## am-InGaZnO4, O atom (bonded to 1 In and 2 Ga; 3.63 Å from the defect) at interstitial H (charge +1; as a hydroxyl; nearest metals Ga at 2.5 Å, In at 2.6 Å, In at 2.8 Å, Zn at 2.8 Å and Ga at 2.8 Å)
HSE06 on r2SCAN geometries results
remark: such values missed their lab check; a learned potential made the glass
quadrupole coupling C_Q of ¹⁷O: -4.62 MHz